r2SCAN gives CaCd2ZnO4 (calcium cadmium zinc oxide) in P2/m, monoclinic a hole eff. mass (13° from [10−1]) of 0.91 m₀, a b-axis hole mass m_h,b of 1.2 m₀ and a hole eff. mass (14° from [101]) of 1.2 m₀.
r2SCAN predicts that Ca10V6O25 (calcium vanadium oxide) in P-6, hexagonal has a hole effective mass along c of 12 m₀.
r2SCAN+rVV10 predicts that PbYInBr6 (lead yttrium indium bromide) in P-31c, trigonal has a hole eff. mass (ab plane) of 1.1 m₀ and a hole effective mass along c of 7.1 m₀.
r2SCAN gives Li3Mg5SnAs3 in R3m a hole eff. mass (ab plane) of 0.31 m₀.
r2SCAN+rVV10 predicts that CuPtCl4 (copper platinum chloride) in C2/c, monoclinic has a hole eff. mass (20° from [10−1]) of 1.1 m₀, a hole eff. mass (8° from [101]) of 2.5 m₀ and a b-axis hole mass m_h,b of 3.6 m₀.
r2SCAN gives BaAuH2 (barium gold hydride) in P21/c, monoclinic a hole effective mass m_h* at 2° from [001] of 1.9 m₀ and a m_h* perpendicular to that direction of 0.47 m₀.
r2SCAN+U+rVV10 predicts that K2TiCl4F in P4/mmm, tetragonal has a hole eff. mass (ab plane) of 32 m₀.
r2SCAN+rVV10 predicts that intermetallic RbKNaBi in P63mc, hexagonal has a hole eff. mass (ab plane) of 1.5 m₀ and a hole effective mass along c of 3.6 m₀.
r2SCAN gives K3GeF7 in P4/mbm, tetragonal a hole eff. mass (ab plane) of 7.6 m₀ and a hole effective mass along c of 17 m₀.
r2SCAN gives Ba2AlNbS6 in R-3m a hole eff. mass (ab plane) of 0.56 m₀ and a hole effective mass along c of 1.2 m₀.
r2SCAN+U predicts that Li2NiTiO4 (lithium nickel titanium oxide) in P2/m, monoclinic has a b-axis hole mass m_h,b of 0.97 m₀ and an effective mass of holes at 5° to the a-axis of 24 m₀.
r2SCAN+rVV10 gives C13H12N2O2 in Cc a b-axis hole mass m_h,b of 7.0 m₀, a hole effective mass m_h* at 12° from the (100) normal of 9.6 m₀ and a hole effective mass m_h* at 12° from [001] of 29 m₀.
r2SCAN gives Ag6ClF5 in C2/m, monoclinic a hole eff. mass (5° from [10−1]) of 0.77 m₀, a b-axis hole mass m_h,b of 2.9 m₀ and a hole eff. mass (14° from [101]) of 3.3 m₀.
r2SCAN+rVV10 gives K2PCl5 in I4mm, tetragonal a hole eff. mass (ab plane) of 1.4 m₀.
r2SCAN+rVV10 predicts that Pu2NBr3 in C2/m has a b-axis hole mass m_h,b of 2.0 m₀ and a hole effective mass at 14 degrees from the direction perpendicular to the ab plane of 18 m₀.
r2SCAN gives CdZn2(BO3)2 in P1, triclinic a hole eff. mass (21° from [1−1−1]) of 1.1 m₀, a hole eff. mass (5° from [01−1]) of 2.8 m₀ and a hole eff. mass (6° from [111]) of 6.7 m₀.
r2SCAN gives Au2ScO4 (gold scandium oxide) in C2/c, monoclinic a hole effective mass m_h* at 8° from [001] of 3.1 m₀, a b-axis hole mass m_h,b of 3.3 m₀ and a hole effective mass m_h* at 8° from the (100) normal of 14 m₀.
r2SCAN+U+rVV10 gives Na2InVBr6 (sodium indium vanadium bromide) in P1, triclinic a hole eff. mass (22° from [1−10]) of 1.2 m₀, a hole eff. mass (14° from [011]) of 3.3 m₀ and a hole eff. mass (15° from [11−1]) of 5.0 m₀.
r2SCAN+rVV10 predicts that Rb3NaAg2Sb2 (rubidium sodium silver antimonide) in Pm, monoclinic has a hole effective mass at 7 degrees from the direction perpendicular to the ab plane of 1.6 m₀, a b-axis hole mass m_h,b of 3.0 m₀ and an effective mass of holes at 7° to the a-axis of 6.1 m₀.
r2SCAN+U+rVV10 gives CsCrPuCl6 (cesium chromium plutonium chloride) in C2, monoclinic a hole effective mass along a of 6.0 m₀.
r2SCAN+rVV10 gives K2HgBr2F2 in I4/mmm, tetragonal a hole eff. mass (ab plane) of 2.0 m₀ and a hole effective mass along c of 14 m₀.
r2SCAN+rVV10 gives Ca5Sn2Te2 (calcium tin telluride) in Cmce, orthorhombic a hole effective mass along c of 1.7 m₀, a b-axis hole mass m_h,b of 1.7 m₀ and a hole effective mass along a of 33 m₀.
r2SCAN+rVV10 predicts that C3H12BiCl3N6S3 in Cc, monoclinic has a hole effective mass at 18 degrees from the direction perpendicular to the ab plane of 3.5 m₀, a b-axis hole mass m_h,b of 7.6 m₀ and an effective mass of holes at 18° to the a-axis of 9.3 m₀.
r2SCAN gives Na2Cr2TiS6 in C2/m a b-axis hole mass m_h,b of 0.61 m₀, a hole effective mass along a of 0.96 m₀ and a hole effective mass m_h* normal to the (001) plane of 33 m₀.